DFT results

Formula	Case	Functional	Length of the new W-O bond in the product [Å]
OH-terminated α-cristobalite SiO2(101) with 4.9 OH nm⁻² as single silanols	reaction O-W(NtBu)2(NMe2)* + H2O + H2O → O-W(NtBu)2(OH)* + HNMe2 + H2O (co-reactant's ligand exchange; following O-H* + W(NtBu)2(NMe2)2 → O-W(NtBu)2(NMe2)* + HNMe2; the grafted W is bonded to one O of the surface), in-plane supercell area of 1.63 nm²	r2SCAN+rVV10	1.90